According to DFT-r2SCAN, Ba2SrF6 [Immm] (remark: without LO-TO splitting) has a highest zone-center phonon frequency of 316 cm⁻¹. At the PET-MAD-S 1.6 (machine-learned potential) level, ordered Mg0.6Hg0.4Se [I-4m2] shows a bulk modulus of 47 GPa. According to HSE12s, CuIn3As2S2 [P-4m2] (cell parameters taken from CuIn3P2S2) has a calculated band gap of 0.99 eV. At the PET-MAD-S 1.6 (machine-learned potential) level, LaPt4Pd [F-43m] shows a volume of 18.3 Å³ per atom. According to DFT-PBEsol, CoInO4 [P2_1/c] has a net magnetic moment of 0.33 μB per atom. According to DFT (LDA), InBiO4 [P2/c] (under biaxial strain of -1.5% in the (001) plane) has an energy relative to the unstrained cell of 4.485 meV/atom and a mean in-plane stress, positive in tension of -3.792 GPa. According to DFT-r2SCAN, In3AsSb2 [Imm2] has a lattice constant a of 4.534 Å, a lattice constant b of 13.60 Å, a lattice constant c of 6.398 Å, a density of 5.580 g/cm³ and a mean distance to the nearest neighbour of 2.715 Å. According to PET-OMAD-S+D3(BJ) (machine-learned potential), BeCd4SeTe4 [R3m] (remark: without LO-TO splitting) has a highest zone-center phonon frequency of 478 cm⁻¹.